Calculated properties

Task: estimate the DFT (PBEsol) result for diffusion of the Sc vacancy along the Σ11 (113)[1-10] symmetric tilt grain boundary in L12 Al3Sc (remark: not checked against measurements).
Answer: segregation energy relative to the same defect in bulk Al₃Sc (negative = favourable) -0.55 eV

Task: estimate the RPBE result for diffusion of the Al vacancy along the coincidence interface of Al3Sc(111) with Ru(0001) (3:13 lattice match, 16.1° rotation, strains of 2.7% and 2.7% in Ru) (remark: the same calculation in r2SCAN missed its lab check; an idealized interface).
Answer: segregation energy relative to the same defect in bulk Al₃Sc (negative = favourable) -0.04 eV

Task: estimate the DFT (PBEsol) result for diffusion of the Sc vacancy along the coincidence interface of Al3Sc(111) with N-terminated WC-type TaN(0001) (1:4 coincidence cell, rotation angle 0°, TaN strained by -1.6% and -1.6%) (remark: the same calculation in r2SCAN missed its lab check; an idealized interface).
Answer: segregation energy relative to the same defect in bulk Al₃Sc (negative = favourable) -0.50 eV

Q: What does DFT (r2SCAN) give for diffusion of the Al self-interstitial along the coincidence interface of Al3Sc(111) with Ti(0001) (1:4 lattice match, 0° rotation, strains of -1.6% and -1.6% in Ti) (remark: this method missed its lab check; an idealized interface; metastable, as the host can rebuild around the defect)?
A: The segregation energy relative to the same defect in bulk Al₃Sc (negative = favourable) is -0.76 eV.